crystal; theory; result
cubic FeCo (110)/cubic C (110); r2SCAN+rVV10; shortest distance across 2.07 Å
L12 ScRh₃ (110)/cubic BeS (110); r2SCAN+rVV10; "shortest distance across 2.26 Å; interface dipole -0.507 eV"
hexagonal Nb₂GaC (0001)/hexagonal AlN (112̄0), lattice match 3; r2SCAN+rVV10; "shortest distance across 2.24 Å; interface dipole 1.36 eV"
Fm-3m Pt(111) on P42/mnm ZnF2(101); r2SCAN+rVV10; "shortest distance across 2.25 Å; interface dipole -0.343 eV"
M'-GdTaO₄ (010)/cubic C (111); r2SCAN+rVV10; shortest distance across 1.42 Å
rhombohedral Al₂O₃ (011̄2)/SiO₂ (001) (P4₁2₁2); r2SCAN+rVV10; "shortest distance across 1.68 Å; interface dipole -2.01 eV"
L12 CuAu₃ (100)/rock-salt MgO (100); r2SCAN+rVV10; "shortest distance across 2.03 Å; interface dipole 1.69 eV"
P42/mnm RuO2(100) on P2/c YTaO4(010); r2SCAN+rVV10; "shortest distance across 1.92 Å; interface dipole -0.181 eV"
cubic C (110)/wurtzite-derived Zn₂PN₃ (100); r2SCAN+rVV10; shortest distance across 1.45 Å
tetragonal MoSi₂ (110)/zinc-blende AlSb (111)B, lattice match 3; r2SCAN+rVV10; "shortest distance across 2.36 Å; interface dipole 0.109 eV"
Fm-3m Cu(100) on F-43m SiGe(110); r2SCAN+rVV10; "shortest distance across 2.28 Å; interface dipole -0.363 eV"
trigonal NiTe₂ (0001)/hexagonal ZnO (0001)A; r2SCAN+rVV10; "shortest distance across 1.98 Å; interface dipole -0.342 eV"
orthorhombic YGe₃ (010)/cubic BAs (110), lattice match 3; r2SCAN+rVV10; "shortest distance across 2.03 Å; interface dipole -0.279 eV"
P63/mmc Ti(0001) on P63/mmc BaAgSb(10-10); r2SCAN+rVV10; "shortest distance across 2.56 Å; interface dipole 1.06 eV"
rhombohedral Ni₃Se₂ (101̄1)/tetragonal SnO₂ (110); r2SCAN+rVV10; "shortest distance across 1.90 Å; interface dipole -1.39 eV"
cubic TiN (100)/orthorhombic perovskite NaMgF₃ (001); r2SCAN+rVV10; "shortest distance across 2.05 Å; interface dipole 0.215 eV"